DFT results

When an In atom (bonded to 5 O; to 6 O without the defect; 2.53 Å from the defect) at an O vacancy (charge 0; the missing O was bonded to 3 In and 1 Ga; nearest metals In at 1.6 Å, In at 2.2 Å, In at 2.5 Å, Ga at 2.6 Å and Zn at 3.4 Å) in amorphous InGaZnO4 of low density (4.75 g/cm³) is calculated with r²SCAN (remark: such values missed their lab check, which had only other elements; a learned potential made the glass), the nuclear quadrupole interaction constant C_Q(¹¹⁵In) is 161 MHz and the quadrupolar asymmetry parameter η<sub>Q</sub> is 0.60.